DFT results

crystal	symmetry	theory	result	experiment
(H₃O)Ag(HSO₄)₂	P2₁/c	r2SCAN+rVV10 shifted to the HSE06 gap	static index of refraction (electronic only) 1.60; electronic contribution to the dielectric constant 2.56; refractive index at 589 nm 1.61; zero-frequency electronic birefringence Δn(0) 0.067; birefringence value (Δn) at λ = 589 nm 0.069; constringence 81	-
MnFe₃Nb₈O₂₄	P1	r2SCAN+U shifted to the HSE06 gap	static index of refraction (electronic only) 2.32; electronic contribution to the dielectric constant 5.37; refractive index at 589 nm 2.44; zero-frequency electronic birefringence Δn(0) 0.104; birefringence value (Δn) at λ = 589 nm 0.142; photon energy hν at the 1 per micron onset of direct absorption 2.58 eV	-
Rb₂Ag₂SrCl₆	C2/m	r2SCAN+rVV10 shifted to the HSE06 gap	static index of refraction (electronic only) 1.68; electronic contribution to the dielectric constant 2.82; refractive index at 589 nm 1.71; zero-frequency electronic birefringence Δn(0) 0.055; birefringence value (Δn) at λ = 589 nm 0.059; constringence 38	-
Ac(OH)₂Cl	Pnma	r2SCAN shifted to the HSE06 gap	static index of refraction (electronic only) 1.77; electronic contribution to the dielectric constant 3.15; refractive index at 589 nm 1.80; zero-frequency electronic birefringence Δn(0) 0.013; birefringence value (Δn) at λ = 589 nm 0.014; constringence 54	-
CsPaO₃	Pm3̄m	r2SCAN shifted to the HSE06 gap	static index of refraction (electronic only) 2.02; electronic contribution to the dielectric constant 4.07; refractive index at 589 nm 2.06; constringence 35; photon energy hν at the 1 per micron onset of direct absorption 5.38 eV; theoretical E_onset − Eg 0.60 eV	-
CuRhF₆	P3̄1c	r2SCAN shifted to the HSE06 gap	static index of refraction (electronic only) 3.51; electronic contribution to the dielectric constant 12.3; refractive index at 589 nm 0.61; zero-frequency electronic birefringence Δn(0) 0.609; birefringence value (Δn) at λ = 589 nm 0.480; photon energy hν at the 1 per micron onset of direct absorption 1.12 eV	-
ZnAl₂Te₄	Fd3̄m	r2SCAN+rVV10 shifted to the HSE06 gap	static index of refraction (electronic only) 3.08; electronic contribution to the dielectric constant 9.51; refractive index at 589 nm 3.46; photon energy hν at the 1 per micron onset of direct absorption 1.65 eV; theoretical E_onset − Eg 0.48 eV; photon energy hν at the 10 per micron onset of direct absorption 2.85 eV	-
Ca₂TaWN₅	Cmc2₁	r2SCAN shifted to the HSE06 gap	static index of refraction (electronic only) 2.63; electronic contribution to the dielectric constant 6.92; refractive index at 589 nm 2.83; zero-frequency electronic birefringence Δn(0) 0.260; birefringence value (Δn) at λ = 589 nm 0.372; photon energy hν at the 1 per micron onset of direct absorption 2.73 eV	-
Te	P6₃mc	r2SCAN shifted to the HSE06 gap + spin-orbit coupling	static index of refraction (electronic only) 7.07; electronic contribution to the dielectric constant 50.0; refractive index at 589 nm 4.06; zero-frequency electronic birefringence Δn(0) 0.577; birefringence value (Δn) at λ = 589 nm 1.237; photon energy hν at the 1 per micron onset of direct absorption 0.33 eV	Te (P3121): refractive index 4.8 (single crystal, at 10600 nm, light polarisation listed as parallel, [100] acoustic wave), size of the birefringence 1.45 (single crystal); Te (trigonal, P3121): electronic permittivity 23 (in the basal plane)
TmMgInBr₆	P3̄1c	r2SCAN+rVV10 shifted to the HSE06 gap	static index of refraction (electronic only) 1.94; electronic contribution to the dielectric constant 3.76; refractive index at 589 nm 2.01; zero-frequency electronic birefringence Δn(0) 0.006; birefringence value (Δn) at λ = 589 nm 0.010; constringence 18	-
LiNbI₆	C2/m	r2SCAN shifted to the HSE06 gap + spin-orbit coupling	static index of refraction (electronic only) 3.10; electronic contribution to the dielectric constant 9.59; refractive index at 589 nm 2.72; zero-frequency electronic birefringence Δn(0) 0.279; birefringence value (Δn) at λ = 589 nm 0.663; photon energy hν at the 1 per micron onset of direct absorption 0.86 eV	-
CdSb₂	Pna2₁	r2SCAN+rVV10 shifted to the HSE06 gap	static index of refraction (electronic only) 3.41; electronic contribution to the dielectric constant 11.7; refractive index at 589 nm 4.60; zero-frequency electronic birefringence Δn(0) 0.072; birefringence value (Δn) at λ = 589 nm 0.473; photon energy hν at the 1 per micron onset of direct absorption 1.35 eV	-
NiPdCl6	P-31c	r2SCAN+U+rVV10 shifted to the HSE06 gap	static index of refraction (electronic only) 2.36; electronic contribution to the dielectric constant 5.58; refractive index at 589 nm 2.69; zero-frequency electronic birefringence Δn(0) 0.074; birefringence value (Δn) at λ = 589 nm 0.104; photon energy hν at the 1 per micron onset of direct absorption 2.55 eV	-
SrAu₂SiTe₄	I222	r2SCAN+rVV10 shifted to the HSE06 gap	static index of refraction (electronic only) 3.08; electronic contribution to the dielectric constant 9.48; refractive index at 589 nm 3.67; zero-frequency electronic birefringence Δn(0) 0.427; birefringence value (Δn) at λ = 589 nm 0.813; photon energy hν at the 1 per micron onset of direct absorption 1.62 eV	-
NaSr₂GaP₃	C2/m	r2SCAN shifted to the HSE06 gap	static index of refraction (electronic only) 2.78; electronic contribution to the dielectric constant 7.75; refractive index at 589 nm 3.23; zero-frequency electronic birefringence Δn(0) 0.210; birefringence value (Δn) at λ = 589 nm 0.339; photon energy hν at the 1 per micron onset of direct absorption 1.97 eV	-
Bi₄SeS₅	C2/m	r2SCAN shifted to the HSE06 gap + spin-orbit coupling	static index of refraction (electronic only) 4.57; electronic contribution to the dielectric constant 20.9; refractive index at 589 nm 4.08; zero-frequency electronic birefringence Δn(0) 0.963; birefringence value (Δn) at λ = 589 nm 0.399; photon energy hν at the 1 per micron onset of direct absorption 0.48 eV	-
Mg₃B₇O₁₃S	I4̄c2	r2SCAN shifted to the HSE06 gap	static index of refraction (electronic only) 1.72; electronic contribution to the dielectric constant 2.97; refractive index at 589 nm 1.81; zero-frequency electronic birefringence Δn(0) 0.012; birefringence value (Δn) at λ = 589 nm 0.025; photon energy hν at the 1 per micron onset of direct absorption 2.15 eV	-
KCuI₂Br₆	P1̄	r2SCAN+rVV10 shifted to the HSE06 gap	static index of refraction (electronic only) 3.07; electronic contribution to the dielectric constant 9.42; refractive index at 589 nm 1.86; zero-frequency electronic birefringence Δn(0) 2.357; birefringence value (Δn) at λ = 589 nm 1.415; photon energy hν at the 1 per micron onset of direct absorption 0.70 eV	-
C₈H₁₆N₂O₄	P2₁/c	r2SCAN+rVV10 shifted to the HSE06 gap	static index of refraction (electronic only) 1.61; electronic contribution to the dielectric constant 2.58; refractive index at 589 nm 1.62; zero-frequency electronic birefringence Δn(0) 0.123; birefringence value (Δn) at λ = 589 nm 0.132; constringence 56	-
Ba₅(O₂)(PO₄)₃	P6₃/m	r2SCAN shifted to the HSE06 gap	static index of refraction (electronic only) 1.68; electronic contribution to the dielectric constant 2.81; refractive index at 589 nm 1.69; zero-frequency electronic birefringence Δn(0) 0.040; birefringence value (Δn) at λ = 589 nm 0.050; photon energy hν at the 1 per micron onset of direct absorption 2.97 eV	-
RbKRuBr₆	C2	r2SCAN+rVV10 shifted to the HSE06 gap	static index of refraction (electronic only) 1.97; electronic contribution to the dielectric constant 3.87; refractive index at 589 nm 2.27; zero-frequency electronic birefringence Δn(0) 0.086; birefringence value (Δn) at λ = 589 nm 0.331; photon energy hν at the 1 per micron onset of direct absorption 1.86 eV	-
Rb₂VOF₅	I4mm	r2SCAN shifted to the HSE06 gap	static index of refraction (electronic only) 1.58; electronic contribution to the dielectric constant 2.50; refractive index at 589 nm 1.60; zero-frequency electronic birefringence Δn(0) 0.136; birefringence value (Δn) at λ = 589 nm 0.150; constringence 37	-
Rb2K2P3	Cmcm	r2SCAN+rVV10 shifted to the HSE06 gap	static index of refraction (electronic only) 2.64; electronic contribution to the dielectric constant 6.98; refractive index at 589 nm 2.79; zero-frequency electronic birefringence Δn(0) 0.669; birefringence value (Δn) at λ = 589 nm 2.157; photon energy hν at the 1 per micron onset of direct absorption 0.94 eV	-
Hf₁₅SiO₃₂	P1	r2SCAN shifted to the HSE06 gap	static index of refraction (electronic only) 2.05; electronic contribution to the dielectric constant 4.20; refractive index at 589 nm 2.08; zero-frequency electronic birefringence Δn(0) 0.060; birefringence value (Δn) at λ = 589 nm 0.064; constringence 50	-
C₆H₁₆AuBF₄N₄	C2/c	r2SCAN+rVV10 shifted to the HSE06 gap	static index of refraction (electronic only) 1.70; electronic contribution to the dielectric constant 2.89; refractive index at 589 nm 1.78; zero-frequency electronic birefringence Δn(0) 0.040; birefringence value (Δn) at λ = 589 nm 0.177; constringence 6.2	-
EuUO₃	Pnma	r2SCAN+U shifted to the HSE06 gap	static index of refraction (electronic only) 2.27; electronic contribution to the dielectric constant 5.14; refractive index at 589 nm 2.73; zero-frequency electronic birefringence Δn(0) 0.044; birefringence value (Δn) at λ = 589 nm 0.037; photon energy hν at the 1 per micron onset of direct absorption 2.12 eV	-
Hf₃Pt₃Sb₄	I4̄3d	r2SCAN shifted to the HSE06 gap	static index of refraction (electronic only) 4.76; electronic contribution to the dielectric constant 22.6; refractive index at 589 nm 6.57; photon energy hν at the 1 per micron onset of direct absorption 1.50 eV; theoretical E_onset − Eg 0.33 eV; photon energy hν at the 10 per micron onset of direct absorption 1.58 eV	-
Ba₃Al₂Bi₄	C2/c	r2SCAN+rVV10 shifted to the HSE06 gap	static index of refraction (electronic only) 3.48; electronic contribution to the dielectric constant 12.1; refractive index at 589 nm 4.26; zero-frequency electronic birefringence Δn(0) 0.176; birefringence value (Δn) at λ = 589 nm 0.212; photon energy hν at the 1 per micron onset of direct absorption 1.22 eV	-
Nd₂OsO₅	I4/m	r2SCAN shifted to the HSE06 gap	static index of refraction (electronic only) 2.33; electronic contribution to the dielectric constant 5.42; refractive index at 589 nm 2.52; zero-frequency electronic birefringence Δn(0) 0.234; birefringence value (Δn) at λ = 589 nm 0.594; photon energy hν at the 1 per micron onset of direct absorption 1.99 eV	-
C8H16N2O2	P21/c	r2SCAN+rVV10 shifted to the HSE06 gap	static index of refraction (electronic only) 1.58; electronic contribution to the dielectric constant 2.51; refractive index at 589 nm 1.60; zero-frequency electronic birefringence Δn(0) 0.079; birefringence value (Δn) at λ = 589 nm 0.090; constringence 43	-
C₆H₈N₂O₂	P2₁/c	r2SCAN+rVV10 shifted to the HSE06 gap	static index of refraction (electronic only) 1.91; electronic contribution to the dielectric constant 3.67; refractive index at 589 nm 2.06; zero-frequency electronic birefringence Δn(0) 0.727; birefringence value (Δn) at λ = 589 nm 0.971; photon energy hν at the 1 per micron onset of direct absorption 3.20 eV	-
CsK2Bi2Br9	P321	r2SCAN+rVV10 shifted to the HSE06 gap	static index of refraction (electronic only) 2.05; electronic contribution to the dielectric constant 4.22; refractive index at 589 nm 2.19; zero-frequency electronic birefringence Δn(0) 0.025; birefringence value (Δn) at λ = 589 nm 0.034; constringence 9.6	-